Simulation summary

Formula, System, Theory, Remark, Activation energy relative to the separately adsorbed reactants [eV]
reaction CCHCHC(O)CHC* + O* → CCHC(O)CHCC* + OH* on the Mo(110) surface, -, rev-vdW-DF2, this method missed its lab check, 1.97
Langmuir–Hinshelwood step from Ru(acac)3* and O* to Ru(CH3C(O)CHC(CH2)O)(acac)2* and OH* on Ru(0001), acac: acetylacetonate, optB88-vdW//rev-vdW-DF2, "the same calculation in rev-vdW-DF2 missed its lab check; an adsorbed state has a lower form, perhaps behind a barrier; the barrier may be too low, as DFT didn't follow the whole path", 1.11
reaction RhCp(CO)2* + O* → Rh(cyclo[CCHCHCHCH])(CO)2* + OH* on Rh(211), -, rev-vdW-DF2, "this method missed its lab check; a bond is so stretched that an adsorbate may be little more than its pieces; the barrier may be far too high, as the path may not begin at the reactant's lowest pose", 1.53